First-principles data

crystal & space group & system & theory & remark & result \\
\hline
trigonal CdCu$_7$O$_8$ & P3m1, No. 156 & (0001) biaxial strain, ε = -1% & GGA-PBEsol & - & calculated band gap 0.00 eV \\
monoclinic ordered Mg$_{0.25}$Hg$_{0.75}$Se & Pc, No. 7 & - & r²SCAN & - & volume 28.8 Å³/atom \\
NbRu2Fe & P4/mmm & - & HSE & - & net magnetic moment 1.16 μB/atom \\
MgAg2SiTeSe3 & Cc & - & r²SCAN & - & volume 26.9 Å³/atom \\
rhombohedral CaLu$_2$ZrO$_6$ & R3, No. 146 & - & MACE-MPA-0+D3(BJ) (machine-learned potential) & - & shear modulus (Hill average) 67.30 GPa; Young's modulus (Hill average) 175.1 GPa; elastic constant C11 261.5 GPa; elastic constant C12 129.2 GPa; elastic constant C13 90.96 GPa; elastic constant C33 196.9 GPa \\
tetragonal HfFe$_4$Al$_8$ & I4/mmm, No. 139 & pressurized to 5 GPa & HSE & - & density of states within about 0.4 eV of the Fermi level 0.300 states/eV per atom; spin polarisation near the Fermi level -10.53 %; largest spin moment on one atom 2.300 μB \\
tetragonal Sc$_5$Ag$_4$Al & P4/mmm, No. 123 & (100) biaxial strain, ε = +1.5% & r²SCAN & - & lattice constant c 17.34 Å; density 5.663 g/cm³; mean distance to the nearest neighbour 2.952 Å; shortest distance from Al to its first shell of neighbours 2.966 Å; longest distance from Al to its first shell of neighbours 2.966 Å; strain normal to the (100) plane -1.986 % \\
tetragonal Mn$_5$Ga$_2$Al & I4/mmm, No. 139 & - & HSE & not the ground state & calculated band gap 0.00 eV \\